Calculated properties

HSE06 predicts that an Y<sub>Bi</sub> center in rhombohedral Bi<sub>2</sub>Se<sub>3</sub> has a shortest Y–Se bond length, q = 0 of 2.85 Å and an yttrium displacement from the lattice site in the 0 charge state of 0.14 Å.